* trigonal Cs₂ScCoBr₆ (P-3m1): GGA-PBEsol bulk modulus 17 GPa
* Nb3Rh2Cu2Al (Pmm2): mBEEF density of states within about 0.4 eV of the Fermi level 0.700 states/eV per atom
* monoclinic In₃SnBi (C2/m), (1 1 0) surface plane, 8.3 Å film: GGA-PBEsol calculated band gap 0.00 eV
* La2SbSe (R-3m), (11-20) surface, 8.9 Å film: vdW-DF-cx work function 2.92 eV
* La2Ir2Al2Ga (C2/m): PET-OMAD-S (machine-learned potential) shear modulus (Hill average) 32.38 GPa, Young's modulus (Hill average) 87.70 GPa, highest zone-centre vibration of the computed cell 313.4 cm⁻¹, energy of mixing from La2Ir2Al3 and La2Ir2Ga3 in the C2/m structure -0.746 meV/atom, Poisson's ratio (Hill average) 0.354, longitudinal speed of sound in a polycrystal 3.957 km/s
* ε-FeSi (P213), Sc substituting for Fe, 1 in 32: r2SCAN+rVV10 (remark: doubtful: it includes the strain energy of another functional's geometry) substitution energy 0.43 eV
* tetragonal NaBeP (P4/nmm), (1 0 0) surface plane, 7.5 Å film: r2SCAN+D4 surface energy 0.69 J/m2
* rhombohedral HgZn₅Se₆ (R3): DD-r2SCANH calculated widest gap near the Fermi level 2.038 eV, calculated gap between filled and empty levels 2.038 eV
* monoclinic Y₅Ge₂O₁₂ (C2/m): HSE density of states within about 0.4 eV of the Fermi level 0.469 states/eV per atom
* tetragonal Fe₃CoPt₄ (P4/mmm), (1 1 0) surface plane, 5.7 Å film: HISS (remark: doubtful: the cells may be in different spin or electronic states, so their differences needn't come from the stated change) work function 4.75 eV
* monoclinic FeSbSe (P2₁/c), (0 0 1) surface plane, 11.3 Å film: GGA-PBEsol (remark: doubtful) ionization energy 4.64 eV
* orthorhombic Zr₄IrRhCo₂ (Amm2): BEEF-vdW formation energy -0.57 eV/atom
* monoclinic Sc₂CuGa₂ (C2/m), (0 1 0) surface plane, 4.1 Å film: GGA-PBEsol density of states within about 0.2 eV of the Fermi level 1.120 states/eV per atom
* cubic CaAg₂In (Fm-3m), (1 1 0) surface plane, 7.3 Å film: HSE (remark: doubtful: it includes the strain energy of another functional's geometry) surface energy 0.68 J/m2
* trigonal ordered PtS₀.₈Se₁.₂ (P-3m1): rVV10 density of states within about 0.4 eV of the Fermi level 0.268 states/eV per atom
* trigonal ZrMoSeTe₃ (P3m1), antimony substituting for tellurium (site 3 of 3), 1 in 12: HSE03 density of states within about 0.4 eV of the Fermi level 0.335 states/eV per atom